ωB97M-V//ωB97X-D3(BJ) gives an intermediate of the gas-phase ligand exchange Cu(iPr-amd) + AlH3 → CuH + AlH2(iPr-amd) (singlet, with both the old and the new bonds; iPr-amd: N,N'-diisopropylacetamidinate) (remark: not checked against measurements) an enthalpy minus the summed enthalpies of the isolated reactants, all at 298 K of -271.5 kJ mol⁻¹.